1. bare amorphous Al2O3, surface Al atom (bonded to 4 O; 1.8 Å below the surface's top heavy atom; one of 9 alike): HSE06 ΔSCF on r2SCAN+rVV10 geometries (remark: one small patch, and a learned potential made the glass; its calibration, in a metal, may not carry over) Al 2p3/2 core ionization energy (vacuum-level reference, calibrated using one measured peak) 80.01 eV